Simulation summary

CaSi (Cmcm) (0.2 at.% excess Ca) was studied in PBEsol + dilute-defect thermodynamics (remark: the same calculation in r2SCAN missed its lab check on diffusion in compounds; a lower path may exist), where its sum of effective vacancy formation and migration energies for Si vacancy diffusion along b at 300 °C equals 3.78 eV, its apparent b-axis diffusion activation energy at 300 °C, Ca antisite–vacancy complex mechanism, formation plus migration equals 3.09 eV, its apparent b-axis diffusion activation energy at 300 °C, Si antisite–vacancy complex mechanism, formation plus migration equals 8.15 eV, its effective activation energy for divacancy-mediated diffusion along the b axis at 300 °C (formation + migration) equals 4.90 eV, its effective activation energy for diffusion via Ca interstitials along the b axis at 300 °C (formation + migration) equals 3.68 eV and its effective activation energy for diffusion via Si interstitials along the b axis at 300 °C (formation + migration) equals 4.07 eV.